Relaxed structures from a DFT study of Ni at the Σ11 (332)[1-10] symmetric tilt grain boundary in fcc Cu

They can include metastable forms and reference structures, such as a clean host or a free molecule. Learned potentials proposed many of the starting structures, and made any amorphous part.

A periodic cell (Cu247Ni), relaxed in r2SCAN with the first 40 atoms held:
248
Lattice="10.1135 0 0 5.0567 11.8591 0 0 0 24.1077" pbc="T T T"
Cu 1.264 0.145 0.593
Cu 3.793 0.145 0.593
Cu 6.321 0.145 0.593
Cu 8.849 0.145 0.593
Cu 2.528 2.314 0.646
Cu 5.057 2.314 0.646
Cu 7.585 2.314 0.646
Cu 10.113 2.314 0.646
Cu 3.793 4.415 1.07
Cu 6.321 4.415 1.07
Cu 8.849 4.415 1.07
Cu 11.377 4.415 1.07
Cu 5.057 6.715 1.414
Cu 7.585 6.715 1.414
Cu 10.113 6.715 1.414
Cu 12.641 6.715 1.414
Cu 6.321 8.959 1.498
Cu 8.849 8.959 1.498
Cu 11.377 8.959 1.498
Cu 13.906 8.959 1.498
Cu 3.793 3.03 22.609
Cu 6.321 3.03 22.609
Cu 8.849 3.03 22.609
Cu 11.377 3.03 22.609
Cu 2.528 0.786 22.694
Cu 5.057 0.786 22.694
Cu 7.585 0.786 22.694
Cu 10.113 0.786 22.694
Cu 6.321 10.344 23.037
Cu 8.849 10.344 23.037
Cu 11.377 10.344 23.037
Cu 13.906 10.344 23.037
Cu 3.793 6.074 23.515
Cu 6.321 6.074 23.515
Cu 8.849 6.074 23.515
Cu 11.377 6.074 23.515
Cu 5.057 8.244 23.462
Cu 7.585 8.244 23.462
Cu 10.113 8.244 23.462
Cu 12.641 8.244 23.462
Cu 5.057 10.947 2.365
Cu 7.585 10.947 2.365
Cu 10.113 10.947 2.365
Cu 12.641 10.947 2.365
Cu 1.264 1.306 2.699
Cu 3.792 1.306 2.699
Cu 6.321 1.306 2.699
Cu 8.849 1.306 2.699
Cu 2.527 3.45 2.986
Cu 5.056 3.45 2.986
Cu 7.584 3.45 2.987
Cu 10.113 3.45 2.986
Cu 3.792 5.651 3.297
Cu 6.321 5.651 3.297
Cu 8.848 5.651 3.297
Cu 11.377 5.651 3.298
Cu 5.056 7.883 3.577
Cu 7.584 7.883 3.578
Cu 10.113 7.884 3.578
Cu 12.641 7.883 3.578
Cu 6.319 9.936 4.187
Cu 8.848 9.936 4.187
Cu 11.376 9.936 4.188
Cu 13.904 9.936 4.187
Cu 2.526 0.228 4.617
Cu 5.055 0.228 4.617
Cu 7.583 0.228 4.617
Cu 10.111 0.228 4.618
Cu 1.262 2.408 4.923
Cu 3.79 2.409 4.921
Cu 6.319 2.409 4.921
Cu 8.847 2.408 4.923
Cu 2.527 4.592 5.213
Cu 5.056 4.592 5.212
Cu 7.584 4.592 5.213
Cu 10.112 4.592 5.213
Cu 3.792 6.786 5.519
Cu 6.32 6.786 5.519
Cu 8.849 6.786 5.519
Cu 11.377 6.786 5.519
Cu 5.055 8.897 6.027
Cu 7.584 8.897 6.028
Cu 10.113 8.899 6.029
Cu 12.641 8.897 6.028
Cu 6.32 11.006 6.539
Cu 8.848 11.006 6.539
Cu 11.376 11.007 6.539
Cu 13.904 11.006 6.539
Cu 2.53 1.339 6.849
Cu 5.056 1.34 6.846
Cu 7.582 1.339 6.849
Cu 10.113 1.34 6.847
Cu 3.794 3.524 7.136
Cu 6.322 3.524 7.136
Cu 8.85 3.523 7.136
Cu 11.379 3.524 7.136
Cu 2.529 5.707 7.44
Cu 5.057 5.707 7.439
Cu 7.586 5.707 7.441
Cu 10.114 5.706 7.441
Cu 3.791 7.859 7.868
Cu 6.321 7.859 7.868
Cu 8.85 7.861 7.867
Cu 11.376 7.86 7.868
Cu 5.056 9.909 8.479
Cu 7.583 9.91 8.48
Cu 10.112 9.914 8.489
Cu 12.641 9.91 8.48
Cu 1.265 0.281 8.762
Cu 3.799 0.276 8.767
Cu 6.311 0.276 8.766
Cu 8.845 0.282 8.762
Cu 2.53 2.481 9.072
Cu 5.058 2.482 9.071
Cu 7.584 2.482 9.072
Cu 10.114 2.482 9.071
Cu 3.792 4.628 9.356
Cu 6.32 4.628 9.356
Cu 8.848 4.628 9.357
Cu 11.377 4.628 9.357
Cu 5.054 6.851 9.69
Cu 7.585 6.853 9.693
Cu 10.111 6.851 9.692
Cu 12.637 6.852 9.693
Cu 3.786 8.836 10.561
Cu 6.319 8.836 10.562
Cu 8.853 8.852 10.55
Cu 11.366 8.852 10.553
Cu 5.053 11.078 10.642
Cu 7.594 11.08 10.643
Ni 10.11 11.081 10.647
Cu 12.627 11.081 10.642
Cu 1.266 1.52 10.989
Cu 3.799 1.506 10.981
Cu 6.318 1.507 10.981
Cu 8.851 1.52 10.989
Cu 2.53 3.616 11.405
Cu 5.055 3.615 11.406
Cu 7.58 3.616 11.406
Cu 10.112 3.62 11.407
Cu 3.789 5.788 11.459
Cu 6.318 5.788 11.459
Cu 8.845 5.788 11.46
Cu 11.375 5.788 11.46
Cu 6.319 11.713 12.644
Cu 8.854 11.711 12.642
Cu 11.367 11.711 12.641
Cu 13.9 11.713 12.643
Cu 5.054 9.548 12.701
Cu 7.584 9.548 12.699
Cu 12.638 9.548 12.699
Cu 10.11 9.552 12.689
Cu 3.788 7.448 13.12
Cu 6.318 7.449 13.12
Cu 8.847 7.448 13.121
Cu 11.373 7.449 13.121
Cu 1.263 2.904 13.549
Cu 8.847 2.905 13.549
Cu 2.525 5.149 13.465
Cu 5.053 5.15 13.464
Cu 7.582 5.149 13.465
Cu 10.11 5.149 13.465
Cu 3.791 2.907 13.552
Cu 6.32 2.909 13.553
Cu 2.528 0.915 14.411
Cu 5.055 0.919 14.414
Cu 7.581 0.916 14.411
Cu 10.111 0.916 14.411
Cu 6.32 10.556 14.75
Cu 8.847 10.556 14.749
Cu 11.376 10.557 14.748
Cu 13.903 10.556 14.75
Cu 5.055 8.412 15.039
Cu 7.584 8.412 15.037
Cu 10.111 8.413 15.035
Cu 12.639 8.412 15.037
Cu 3.789 6.213 15.349
Cu 6.318 6.212 15.349
Cu 8.846 6.212 15.35
Cu 11.374 6.212 15.35
Cu 2.527 3.981 15.63
Cu 5.056 3.981 15.63
Cu 7.585 3.982 15.63
Cu 10.112 3.981 15.629
Cu 1.263 1.927 16.235
Cu 3.791 1.928 16.236
Cu 6.32 1.928 16.236
Cu 8.848 1.927 16.235
Cu 5.056 11.635 16.665
Cu 7.585 11.635 16.666
Cu 10.113 11.635 16.665
Cu 12.641 11.635 16.666
Cu 6.321 9.454 16.972
Cu 8.849 9.454 16.971
Cu 11.378 9.454 16.971
Cu 13.906 9.454 16.972
Cu 5.055 7.271 17.265
Cu 7.584 7.271 17.264
Cu 10.112 7.272 17.264
Cu 12.64 7.271 17.263
Cu 3.792 5.078 17.572
Cu 6.321 5.078 17.572
Cu 8.849 5.078 17.572
Cu 11.377 5.078 17.572
Cu 2.527 2.967 18.078
Cu 5.055 2.966 18.078
Cu 7.584 2.967 18.078
Cu 10.112 2.967 18.078
Cu 1.262 0.857 18.586
Cu 3.791 0.857 18.586
Cu 6.319 0.857 18.586
Cu 8.847 0.857 18.586
Cu 5.056 10.523 18.895
Cu 7.584 10.522 18.895
Cu 10.113 10.523 18.894
Cu 12.641 10.523 18.895
Cu 3.79 8.34 19.187
Cu 6.318 8.339 19.188
Cu 8.847 8.34 19.187
Cu 11.375 8.34 19.187
Cu 5.055 6.159 19.493
Cu 7.583 6.159 19.493
Cu 10.112 6.159 19.493
Cu 12.64 6.159 19.493
Cu 3.791 4.006 19.92
Cu 6.319 4.007 19.919
Cu 8.848 4.007 19.92
Cu 11.376 4.006 19.92
Cu 2.527 1.954 20.529
Cu 5.055 1.954 20.529
Cu 7.584 1.954 20.529
Cu 10.112 1.954 20.529
Cu 6.321 11.581 20.81
Cu 8.85 11.581 20.809
Cu 11.378 11.581 20.809
Cu 13.906 11.581 20.81
Cu 5.056 9.38 21.121
Cu 7.585 9.381 21.121
Cu 10.113 9.38 21.121
Cu 12.641 9.381 21.121
Cu 3.792 7.236 21.41
Cu 6.321 7.236 21.41
Cu 8.849 7.237 21.41
Cu 11.378 7.237 21.41
Cu 2.528 5.017 21.743
Cu 5.056 5.016 21.743
Cu 7.585 5.017 21.743
Cu 10.113 5.017 21.743

A periodic cell (Cu247Ni), relaxed in r2SCAN with the first 40 atoms held:
248
Lattice="10.1135 0 0 5.0567 11.8591 0 0 0 24.1077" pbc="T T T"
Cu 1.264 0.145 0.593
Cu 3.793 0.145 0.593
Cu 6.321 0.145 0.593
Cu 8.849 0.145 0.593
Cu 2.528 2.314 0.646
Cu 5.057 2.314 0.646
Cu 7.585 2.314 0.646
Cu 10.113 2.314 0.646
Cu 3.793 4.415 1.07
Cu 6.321 4.415 1.07
Cu 8.849 4.415 1.07
Cu 11.377 4.415 1.07
Cu 5.057 6.715 1.414
Cu 7.585 6.715 1.414
Cu 10.113 6.715 1.414
Cu 12.641 6.715 1.414
Cu 6.321 8.959 1.498
Cu 8.849 8.959 1.498
Cu 11.377 8.959 1.498
Cu 13.906 8.959 1.498
Cu 3.793 3.03 22.609
Cu 6.321 3.03 22.609
Cu 8.849 3.03 22.609
Cu 11.377 3.03 22.609
Cu 2.528 0.786 22.694
Cu 5.057 0.786 22.694
Cu 7.585 0.786 22.694
Cu 10.113 0.786 22.694
Cu 6.321 10.344 23.037
Cu 8.849 10.344 23.037
Cu 11.377 10.344 23.037
Cu 13.906 10.344 23.037
Cu 3.793 6.074 23.515
Cu 6.321 6.074 23.515
Cu 8.849 6.074 23.515
Cu 11.377 6.074 23.515
Cu 5.057 8.244 23.462
Cu 7.585 8.244 23.462
Cu 10.113 8.244 23.462
Cu 12.641 8.244 23.462
Cu 5.057 10.948 2.366
Cu 7.585 10.947 2.365
Cu 10.113 10.946 2.365
Cu 12.642 10.946 2.365
Cu 1.264 1.306 2.699
Cu 3.793 1.306 2.697
Cu 6.321 1.306 2.697
Cu 8.849 1.306 2.699
Cu 2.527 3.45 2.986
Cu 5.056 3.45 2.986
Cu 7.584 3.45 2.986
Cu 10.113 3.449 2.987
Cu 3.792 5.651 3.298
Cu 6.321 5.65 3.298
Cu 8.848 5.65 3.297
Cu 11.377 5.651 3.297
Cu 5.056 7.884 3.578
Cu 7.584 7.882 3.579
Cu 10.113 7.883 3.578
Cu 12.641 7.883 3.578
Cu 6.319 9.936 4.188
Cu 8.848 9.935 4.186
Cu 11.376 9.935 4.186
Cu 13.905 9.936 4.187
Cu 2.526 0.228 4.616
Cu 5.055 0.228 4.615
Cu 7.583 0.228 4.617
Cu 10.112 0.231 4.621
Cu 1.262 2.408 4.923
Cu 3.79 2.408 4.921
Cu 6.319 2.408 4.92
Cu 8.847 2.408 4.923
Cu 2.526 4.59 5.214
Cu 5.056 4.591 5.212
Cu 7.585 4.59 5.214
Cu 10.112 4.591 5.213
Cu 3.792 6.785 5.52
Cu 6.32 6.785 5.52
Cu 8.849 6.785 5.52
Cu 11.377 6.785 5.52
Cu 5.055 8.898 6.028
Cu 7.584 8.897 6.027
Cu 10.112 8.897 6.027
Cu 12.641 8.897 6.027
Cu 6.32 11.009 6.539
Cu 8.848 11.006 6.536
Cu 11.377 11.007 6.536
Cu 13.905 11.009 6.539
Cu 2.527 1.339 6.844
Cu 5.056 1.34 6.844
Cu 7.584 1.34 6.844
Cu 10.113 1.348 6.856
Cu 3.792 3.521 7.136
Cu 6.323 3.521 7.135
Cu 8.856 3.518 7.143
Cu 11.373 3.518 7.142
Cu 2.528 5.702 7.439
Cu 5.057 5.702 7.44
Cu 7.586 5.703 7.439
Cu 10.114 5.704 7.438
Cu 3.792 7.856 7.867
Cu 6.32 7.857 7.867
Cu 8.848 7.857 7.866
Cu 11.377 7.857 7.866
Cu 5.055 9.909 8.479
Cu 7.582 9.911 8.478
Cu 10.112 9.909 8.478
Cu 12.642 9.911 8.478
Cu 1.256 0.293 8.761
Cu 3.789 0.283 8.758
Cu 6.321 0.283 8.758
Cu 8.854 0.293 8.761
Cu 2.517 2.482 9.068
Cu 5.057 2.481 9.069
Cu 7.597 2.483 9.068
Ni 10.113 2.483 9.067
Cu 3.789 4.623 9.357
Cu 6.322 4.623 9.356
Cu 8.856 4.618 9.354
Cu 11.37 4.617 9.355
Cu 5.054 6.844 9.687
Cu 7.584 6.842 9.686
Cu 10.11 6.845 9.686
Cu 12.637 6.842 9.686
Cu 3.788 8.828 10.561
Cu 6.317 8.829 10.561
Cu 8.845 8.83 10.561
Cu 11.373 8.83 10.561
Cu 5.053 11.072 10.642
Cu 7.581 11.076 10.64
Cu 10.11 11.077 10.64
Cu 12.639 11.076 10.639
Cu 1.256 1.519 10.973
Cu 3.79 1.52 10.985
Cu 6.325 1.519 10.984
Cu 8.858 1.518 10.971
Cu 2.525 3.618 11.404
Cu 5.055 3.619 11.405
Cu 7.584 3.618 11.405
Cu 10.11 3.616 11.389
Cu 3.788 5.789 11.458
Cu 6.318 5.789 11.458
Cu 8.846 5.787 11.457
Cu 11.373 5.786 11.457
Cu 6.319 11.722 12.643
Cu 8.846 11.717 12.644
Cu 11.374 11.717 12.643
Cu 13.9 11.722 12.643
Cu 7.582 9.549 12.7
Cu 10.111 9.549 12.701
Cu 12.64 9.549 12.7
Cu 5.054 9.553 12.701
Cu 3.79 7.45 13.12
Cu 6.317 7.449 13.12
Cu 8.846 7.447 13.119
Cu 11.374 7.447 13.118
Cu 1.262 2.906 13.546
Cu 3.791 2.905 13.545
Cu 6.32 2.907 13.547
Cu 8.848 2.906 13.546
Cu 2.525 5.149 13.463
Cu 7.582 5.149 13.463
Cu 10.11 5.145 13.461
Cu 5.053 5.151 13.464
Cu 2.526 0.92 14.413
Cu 5.055 0.919 14.414
Cu 7.583 0.92 14.413
Cu 10.111 0.919 14.414
Cu 6.319 10.559 14.749
Cu 8.847 10.558 14.75
Cu 11.375 10.558 14.75
Cu 13.903 10.559 14.749
Cu 5.054 8.414 15.037
Cu 7.583 8.413 15.037
Cu 10.111 8.412 15.037
Cu 12.639 8.413 15.036
Cu 3.789 6.213 15.348
Cu 6.318 6.213 15.348
Cu 8.847 6.212 15.347
Cu 11.374 6.212 15.347
Cu 2.527 3.981 15.628
Cu 5.056 3.98 15.627
Cu 7.584 3.981 15.629
Cu 10.112 3.98 15.627
Cu 1.263 1.929 16.237
Cu 3.791 1.928 16.237
Cu 6.32 1.929 16.237
Cu 8.848 1.929 16.237
Cu 5.056 11.636 16.666
Cu 7.584 11.637 16.666
Cu 10.113 11.636 16.667
Cu 12.641 11.637 16.666
Cu 6.321 9.454 16.971
Cu 8.849 9.454 16.971
Cu 11.377 9.454 16.971
Cu 13.905 9.455 16.971
Cu 5.055 7.272 17.263
Cu 7.583 7.272 17.263
Cu 10.112 7.271 17.264
Cu 12.64 7.272 17.263
Cu 3.792 5.078 17.571
Cu 6.32 5.078 17.571
Cu 8.849 5.078 17.571
Cu 11.377 5.078 17.571
Cu 2.527 2.968 18.079
Cu 5.055 2.968 18.078
Cu 7.584 2.968 18.079
Cu 10.112 2.968 18.079
Cu 1.262 0.857 18.587
Cu 3.79 0.857 18.587
Cu 6.319 0.857 18.587
Cu 8.847 0.857 18.587
Cu 5.056 10.523 18.894
Cu 7.584 10.523 18.894
Cu 10.113 10.523 18.895
Cu 12.641 10.523 18.894
Cu 3.79 8.34 19.187
Cu 6.318 8.34 19.187
Cu 8.847 8.34 19.187
Cu 11.375 8.34 19.187
Cu 5.055 6.159 19.492
Cu 7.583 6.159 19.492
Cu 10.111 6.159 19.492
Cu 12.64 6.159 19.492
Cu 3.791 4.007 19.92
Cu 6.319 4.007 19.92
Cu 8.848 4.007 19.92
Cu 11.376 4.007 19.92
Cu 2.527 1.954 20.53
Cu 5.056 1.954 20.53
Cu 7.584 1.954 20.529
Cu 10.112 1.954 20.53
Cu 6.321 11.581 20.81
Cu 8.85 11.582 20.81
Cu 11.378 11.581 20.81
Cu 13.906 11.581 20.809
Cu 5.056 9.381 21.121
Cu 7.585 9.381 21.121
Cu 10.113 9.38 21.121
Cu 12.641 9.381 21.121
Cu 3.793 7.236 21.41
Cu 6.321 7.236 21.41
Cu 8.849 7.237 21.41
Cu 11.377 7.236 21.41
Cu 2.528 5.017 21.743
Cu 5.057 5.017 21.743
Cu 7.585 5.017 21.743
Cu 10.113 5.017 21.744

A periodic cell (Cu247Ni), relaxed in r2SCAN with the first 40 atoms held:
248
Lattice="10.1135 0 0 5.0567 11.8591 0 0 0 24.1077" pbc="T T T"
Cu 1.264 0.145 0.593
Cu 3.793 0.145 0.593
Cu 6.321 0.145 0.593
Cu 8.849 0.145 0.593
Cu 2.528 2.314 0.646
Cu 5.057 2.314 0.646
Cu 7.585 2.314 0.646
Cu 10.113 2.314 0.646
Cu 3.793 4.415 1.07
Cu 6.321 4.415 1.07
Cu 8.849 4.415 1.07
Cu 11.377 4.415 1.07
Cu 5.057 6.715 1.414
Cu 7.585 6.715 1.414
Cu 10.113 6.715 1.414
Cu 12.641 6.715 1.414
Cu 6.321 8.959 1.498
Cu 8.849 8.959 1.498
Cu 11.377 8.959 1.498
Cu 13.906 8.959 1.498
Cu 3.793 3.03 22.609
Cu 6.321 3.03 22.609
Cu 8.849 3.03 22.609
Cu 11.377 3.03 22.609
Cu 2.528 0.786 22.694
Cu 5.057 0.786 22.694
Cu 7.585 0.786 22.694
Cu 10.113 0.786 22.694
Cu 6.321 10.344 23.037
Cu 8.849 10.344 23.037
Cu 11.377 10.344 23.037
Cu 13.906 10.344 23.037
Cu 3.793 6.074 23.515
Cu 6.321 6.074 23.515
Cu 8.849 6.074 23.515
Cu 11.377 6.074 23.515
Cu 5.057 8.244 23.462
Cu 7.585 8.244 23.462
Cu 10.113 8.244 23.462
Cu 12.641 8.244 23.462
Cu 5.057 10.947 2.365
Cu 7.585 10.946 2.365
Cu 10.113 10.946 2.364
Cu 12.642 10.946 2.364
Cu 1.264 1.308 2.698
Cu 3.792 1.307 2.698
Cu 6.32 1.306 2.698
Cu 8.849 1.307 2.698
Cu 2.527 3.451 2.987
Cu 5.056 3.45 2.985
Cu 7.584 3.45 2.985
Cu 10.113 3.451 2.987
Cu 3.792 5.652 3.298
Cu 6.32 5.651 3.298
Cu 8.849 5.652 3.298
Cu 11.377 5.652 3.298
Cu 5.055 7.884 3.579
Cu 7.585 7.884 3.579
Cu 10.112 7.884 3.578
Cu 12.641 7.884 3.579
Cu 6.319 9.936 4.189
Cu 8.848 9.937 4.188
Cu 11.376 9.936 4.187
Cu 13.904 9.937 4.188
Cu 2.526 0.23 4.617
Cu 5.055 0.229 4.616
Cu 7.583 0.229 4.616
Cu 10.112 0.23 4.617
Cu 1.262 2.411 4.924
Cu 3.79 2.409 4.921
Cu 6.319 2.41 4.92
Cu 8.847 2.409 4.921
Cu 2.527 4.593 5.214
Cu 5.055 4.593 5.211
Cu 7.585 4.593 5.211
Cu 10.113 4.593 5.215
Cu 3.789 6.785 5.523
Cu 6.321 6.786 5.52
Cu 8.852 6.785 5.523
Cu 11.377 6.787 5.521
Cu 5.055 8.897 6.029
Cu 7.585 8.897 6.029
Cu 10.113 8.899 6.028
Cu 12.64 8.899 6.028
Cu 6.32 11.009 6.539
Cu 8.847 11.01 6.538
Cu 11.376 11.01 6.537
Cu 13.905 11.009 6.538
Cu 2.527 1.344 6.847
Cu 5.056 1.343 6.845
Cu 7.585 1.343 6.845
Cu 10.113 1.344 6.847
Cu 3.794 3.525 7.135
Cu 6.322 3.525 7.135
Cu 8.85 3.525 7.135
Cu 11.379 3.528 7.143
Cu 2.52 5.7 7.448
Cu 5.055 5.705 7.439
Cu 7.588 5.705 7.439
Cu 10.121 5.699 7.448
Cu 3.789 7.857 7.869
Cu 6.32 7.857 7.867
Cu 8.851 7.857 7.869
Cu 11.376 7.859 7.868
Cu 5.055 9.909 8.479
Cu 7.583 9.909 8.479
Cu 10.111 9.911 8.477
Cu 12.64 9.911 8.478
Cu 1.262 0.286 8.762
Cu 3.789 0.288 8.762
Cu 6.319 0.285 8.76
Cu 8.849 0.288 8.762
Cu 2.522 2.496 9.072
Cu 5.054 2.487 9.07
Cu 7.587 2.487 9.07
Cu 10.121 2.496 9.071
Cu 3.779 4.631 9.353
Cu 6.319 4.63 9.354
Cu 8.86 4.629 9.354
Ni 11.376 4.631 9.356
Cu 5.052 6.847 9.687
Cu 7.582 6.847 9.687
Cu 10.115 6.834 9.684
Cu 12.632 6.835 9.684
Cu 3.785 8.829 10.556
Cu 6.316 8.831 10.561
Cu 8.847 8.828 10.556
Cu 11.372 8.826 10.557
Cu 5.053 11.077 10.642
Cu 7.581 11.077 10.642
Cu 10.11 11.075 10.642
Cu 12.638 11.076 10.641
Cu 1.265 1.522 10.989
Cu 3.791 1.524 10.989
Cu 6.322 1.522 10.987
Cu 8.852 1.524 10.988
Cu 2.521 3.631 11.386
Cu 5.054 3.625 11.4
Cu 7.583 3.625 11.401
Cu 10.116 3.63 11.386
Cu 3.789 5.794 11.458
Cu 6.316 5.793 11.458
Cu 8.843 5.794 11.459
Cu 11.372 5.786 11.452
Cu 6.316 11.718 12.646
Cu 8.845 11.717 12.645
Cu 11.373 11.716 12.646
Cu 13.901 11.718 12.645
Cu 5.052 9.548 12.7
Cu 7.582 9.548 12.7
Cu 10.11 9.547 12.699
Cu 12.637 9.546 12.699
Cu 3.788 7.448 13.123
Cu 6.316 7.449 13.122
Cu 8.844 7.448 13.123
Cu 11.372 7.444 13.119
Cu 1.262 2.902 13.532
Cu 3.788 2.901 13.531
Cu 6.318 2.904 13.542
Cu 8.848 2.901 13.531
Cu 2.523 5.147 13.459
Cu 5.051 5.147 13.462
Cu 7.58 5.148 13.462
Cu 10.108 5.147 13.459
Cu 2.525 0.921 14.414
Cu 5.053 0.92 14.415
Cu 7.582 0.919 14.415
Cu 10.11 0.921 14.414
Cu 8.845 10.557 14.749
Cu 13.902 10.557 14.749
Cu 6.317 10.557 14.75
Cu 11.374 10.556 14.751
Cu 5.053 8.412 15.038
Cu 7.581 8.412 15.039
Cu 10.11 8.412 15.038
Cu 12.637 8.412 15.037
Cu 3.788 6.209 15.347
Cu 6.316 6.21 15.348
Cu 8.845 6.21 15.347
Cu 11.373 6.209 15.345
Cu 2.526 3.975 15.621
Cu 5.055 3.976 15.624
Cu 7.584 3.976 15.624
Cu 10.112 3.975 15.62
Cu 1.262 1.925 16.239
Cu 3.791 1.926 16.239
Cu 6.319 1.926 16.239
Cu 8.847 1.926 16.239
Cu 5.055 11.634 16.666
Cu 7.584 11.634 16.666
Cu 10.112 11.633 16.667
Cu 12.64 11.633 16.667
Cu 6.32 9.453 16.972
Cu 8.848 9.453 16.972
Cu 11.376 9.453 16.972
Cu 13.905 9.453 16.972
Cu 5.054 7.269 17.263
Cu 7.582 7.269 17.263
Cu 10.111 7.269 17.262
Cu 12.639 7.268 17.262
Cu 3.791 5.075 17.568
Cu 6.32 5.075 17.57
Cu 8.849 5.075 17.568
Cu 11.377 5.074 17.567
Cu 2.527 2.966 18.079
Cu 5.055 2.966 18.079
Cu 7.583 2.966 18.079
Cu 10.112 2.966 18.078
Cu 1.261 0.855 18.588
Cu 3.79 0.855 18.588
Cu 6.318 0.855 18.587
Cu 8.846 0.855 18.588
Cu 5.055 10.521 18.895
Cu 7.583 10.521 18.895
Cu 10.112 10.521 18.895
Cu 12.64 10.521 18.895
Cu 3.789 8.337 19.186
Cu 6.317 8.338 19.187
Cu 8.846 8.337 19.186
Cu 11.374 8.337 19.187
Cu 5.054 6.157 19.491
Cu 7.583 6.157 19.491
Cu 10.111 6.156 19.49
Cu 12.639 6.156 19.49
Cu 3.791 4.006 19.92
Cu 6.319 4.005 19.921
Cu 8.848 4.006 19.92
Cu 11.376 4.005 19.92
Cu 2.527 1.953 20.529
Cu 5.055 1.953 20.53
Cu 7.583 1.953 20.53
Cu 10.112 1.953 20.529
Cu 6.321 11.58 20.811
Cu 8.849 11.58 20.81
Cu 11.377 11.58 20.81
Cu 13.906 11.58 20.81
Cu 5.056 9.379 21.121
Cu 7.584 9.379 21.121
Cu 10.113 9.379 21.121
Cu 12.641 9.379 21.122
Cu 3.792 7.235 21.409
Cu 6.321 7.235 21.41
Cu 8.849 7.235 21.409
Cu 11.377 7.235 21.409
Cu 2.528 5.016 21.743
Cu 5.057 5.016 21.744
Cu 7.585 5.016 21.744
Cu 10.113 5.016 21.743
